1. the reaction MoH2Cp2* → MoH2(Cp)* + (Cp)* on Mo(110) precovered with 1.7 (Cp) per nm², 1.75 nm² cell: RPBE//rev-vdW-DF2 (remark: the barrier may be far too high, as the path may not begin at the reactant's lowest pose; the clean surface was searched harder than the layer; the clean surface's value is doubtful) ΔE_TS relative to the clean surface (gas-phase reference for both) 1.66 eV
2. the reaction Ru(CO)* → Ru* + CO* on Ru(0001) precovered with 9.8 CO per nm², 1.02 nm² cell: rev-vdW-DF2 (remark: this method missed its lab check on clean surfaces' barriers; only an estimate, as no saddle converged) ΔE_TS relative to the clean surface (gas-phase reference for both) 0.87 eV